Simulation summary

Ru$_2$Mg$_4$Y$_3$ (#139) by DFT (PBEsol) => volumetric mass density 4.71 g/cm³, Fermi-level density of states 0.53 per eV per atom
RhMg$_2$H$_6$ (#225) by DFT (PBE) => volumetric mass density 3.62 g/cm³, decomposition energy (negative if stable) 65 meV/atom, cohesive energy 2.70 eV per atom, Fermi-level density of states 0.24 per eV per atom